{"formula": "CoSn2 on Si(001)", "xc": "r2SCAN meta-GGA", "interface energy [J/m²]": 0.76}
{"formula": "titanium digermanide on top of aluminum antimonide (001)", "xc": "r2SCAN with HSE06 band edges", "remark": "this method failed a lab check: a barrier's change between two contacts on one III–V crystal; this method failed a lab check: a barrier's change between two nitrides or other such compounds on Si or Ge", "electron barrier [eV]": 0.80, "hole barrier [eV]": 0.77}
{"formula": "Ga0.1875Al0.8125N/aluminum nitride heterojunction, strained to Ga0.1875Al0.8125N (0001)", "xc": "HSE06 with spin–orbit coupling", "electron barrier from the first layer into the second [eV]": 0.370, "calculated first layer's gap [eV]": 5.086, "calculated second layer's gap [eV]": 5.531}
{"formula": "dicopper antimonide on top of diamond(110)", "xc": "r2SCAN with HSE06 band edges", "remark": "this method failed its lab check", "electron barrier [eV]": 4.06, "hole barrier [eV]": 1.23}
{"formula": "hafnium oxide with a largely disordered Ca3Tc overlayer, with 2 O/nm² at the interface", "xc": "r2SCAN meta-GGA", "remark": "a learned potential made the glass", "work function of the parted electrode [eV]": 2.904, "unrelaxed work of separation [J/m²]": 3.452}
{"formula": "film of Ibam Ba2ZnSb2(110) on Cmcm indium phosphate (010)", "xc": "r2SCAN+rVV10 with HSE06 band edges", "valence offset (film less substrate) [eV]": 3.80, "conduction offset (film less substrate) [eV]": -0.11}
{"formula": "film of F-43m zinc sulfide (110) on Pm-3m potassium auride oxide (110)", "xc": "r2SCAN+rVV10 with HSE06 band edges", "valence offset (film less substrate) [eV]": -0.54, "conduction offset (film less substrate) [eV]": 1.46}
{"formula": "F-43m AlP(110) on I-42d AgGaS2(101)", "xc": "r2SCAN+rVV10 with HSE06 band edges", "valence offset (film less substrate) [eV]": -0.15, "conduction offset (film less substrate) [eV]": -0.15}
{"formula": "Ti3Si on amorphous HfSiO4", "xc": "r2SCAN meta-GGA", "remark": "a learned potential made the glass; this method failed a lab check: effective work function on HfO₂", "effective work function [eV]": 4.001}
{"formula": "I4/mcm Pt3Ge(101)/P42/mnm titanium dioxide (101) interface", "xc": "r2SCAN+rVV10", "remark": "this method failed a lab check: work of separation", "work of separation [J/m²]": 1.33}
{"formula": "palladium(111)–monolayer gallium selenide interface", "xc": "r2SCAN+rVV10", "unrelaxed work of separation [J/m²]": 1.118, "spacing [Å]": 2.319, "work function of the contact [eV]": 5.333, "change of vacuum level on adding the sheet [eV]": -0.791}
{"formula": "Fd-3m silicon(111)/Pmc21 ScAlN2(010) [wurtzite (10-10)] interface", "xc": "r2SCAN+rVV10", "shortest distance across [Å]": 1.80}
{"formula": "P4/mmm Ba2Nb5O9(001)/Pnma distrontium germanide (001) interface", "xc": "r2SCAN+rVV10", "remark": "this method failed a lab check: work of separation", "work of separation [J/m²]": 1.96}
{"formula": "Fm-3m aluminum(110)/C2/c vanadium tetrasulfide (010) interface", "xc": "r2SCAN+rVV10", "remark": "this method failed a lab check: work of separation", "work of separation [J/m²]": 1.45}
{"formula": "Pm-3m cesium auride (110)/P-43n silver phosphate (110) interface", "xc": "r2SCAN+rVV10", "work of separation [J/m²]": 1.20, "shortest distance across [Å]": 2.65, "interface dipole [eV]": -1.54}
{"formula": "TaRu on top of germanium(110)", "xc": "r2SCAN meta-GGA", "interface energy [J/m²]": 0.30}
{"formula": "InP/In0.75Al0.25P on InP(110)", "xc": "HSE06 with spin–orbit coupling", "electron barrier from the first layer into the second [eV]": 0.226, "hole barrier from the first layer into the second [eV]": 0.058, "calculated first layer's gap [eV]": 1.384, "calculated second layer's gap [eV]": 1.668}
{"formula": "zirconia with a crystalline vanadium nitride overlayer, with 7 O/nm² at the interface", "xc": "r2SCAN with HSE06 band edges", "remark": "a learned potential made the glass; doubtful", "hole barrier [eV]": 2.456}
{"formula": "lanthanum substitution for titanium at the TiSi(010)/Si(110) interface", "case": "0.8 x 10^14 cm^-2", "xc": "r2SCAN meta-GGA", "remark": "the contact is strongly strained; an idealized interface; this method failed its lab check", "segregation energy (from the interior of TiSi) [eV]": -3.50}
{"formula": "P6422 tantalum disilicide (10-10) contact on C2/c niobium pentoxide (001)", "xc": "r2SCAN+rVV10 with HSE06 band edges", "remark": "this method failed a lab check: a barrier's change between two metals on one substrate", "electron barrier [eV]": 0.27, "hole barrier [eV]": 3.84}
{"formula": "film of I-42d silver gallium sulfide (101) on I-42d magnesium silicon arsenide (101), lattice match 2", "xc": "HSE06 hybrid DFT", "remark": "this method missed its lab check", "valence offset (film less substrate) [eV]": -0.30, "conduction offset (film less substrate) [eV]": 0.23}
{"formula": "P6/mmm tantalum diboride (0001)/P-6m2 indium monoselenide (0001) interface", "xc": "r2SCAN+rVV10", "shortest distance across [Å]": 2.51, "interface dipole [eV]": -0.14}
{"formula": "Al0.0625Ga0.9375N/Al0.75Ga0.25N on AlN(0001)", "xc": "HSE06 with spin–orbit coupling", "remark": "this method failed a lab check: barrier for holes", "hole barrier from the first layer into the second [eV]": 0.712}
{"formula": "Fm-3m Ir(111) on R-3m Al4C3(0001)", "xc": "r2SCAN+rVV10", "shortest distance across [Å]": 2.31, "interface dipole [eV]": 2.10}